Calculated properties

SOGGA11 run on BaAl2SiSe6 (P1) finished: ε∞ (isotropic average) = 5.871, static refractive index n(0) averaged over directions = 2.423
PET-OMat-S (machine-learned potential) run on tetragonal SrBaSb (P4/nmm, #129) finished: elastic modulus C44 = 10.87 GPa, Hill-averaged Poisson ratio = 0.270, aggregate compressional wave velocity VP = 3.079 km/s, aggregate shear-wave velocity VS = 1.729 km/s, ΘD (elastic) = 165.5 K
PET-MAD-S 1.6 (machine-learned potential) run on rhombohedral ordered Cd₀.₂₅Zn₀.₇₅Te (R3m, #160) finished: V/N = 30.1 Å³/atom
MACE-MPA-0 (machine-learned potential) run on tetragonal CdPb₆Te₇ (I4/mmm, #139) finished: formation energy per atom = -0.41 eV per atom